[r2SCAN] monoclinic IrRhP6 (C2/m): electronic DOS at the Fermi energy = 0.013 per eV per atom
[r2SCAN+rVV10 shifted to the HSE06 gap] Cs3PrSm2Se6 (C2/m): index of refraction at 589 nm for light polarized perpendicular to the ab-plane = 2.36, real part of the refractive index for E ∥ b at 589 nm = 2.49, index of refraction for a-polarized light (589 nm) = 2.49